Simulation summary

At the PBEsol level, Si: the Si(001) surface with 1 P and 1 H added, and 3 Si removed, structure 4d7854 shows an energy from the start of -2.32 eV.